Calculated properties

c-silicon, Fe_Si, charge +1, spin 3/2, about Cs symmetry, nucleus: Si with 3 Si at 2.33 to 2.37 Å and 1 Fe at 2.36 Å, 2.36 Å from the atom with the most spin; HSE06 (remark: not fully relaxed; may be spin-contaminated; not a gapped ground state in this method; sensitive to the k-mesh; the isotropic part lacks core polarization); smallest-magnitude principal value of the ²⁹Si hyperfine tensor: 7.81 MHz; ²⁹Si hyperfine parameter A_2 (principal values ordered by magnitude): 10.2 MHz; ²⁹Si HF tensor principal value A_ii (largest in magnitude): 10.7 MHz
4H-silicon carbide, (B_Si–H_i) defect complex, 4H polytype, charge -1, spin 1/2, on the hexagonal site of Si, about C3v symmetry, nucleus: Si with 4 C at 1.88 to 1.89 Å, 4.77 Å from the atom with the most spin, mean of 3 alike; HSE06 (remark: the isotropic part lacks core polarization); smallest-magnitude principal value of the ²⁹Si hyperfine tensor: -9.68 MHz; ²⁹Si hyperfine parameter A_2 (principal values ordered by magnitude): -9.95 MHz; ²⁹Si HF tensor principal value A_ii (largest in magnitude): -9.99 MHz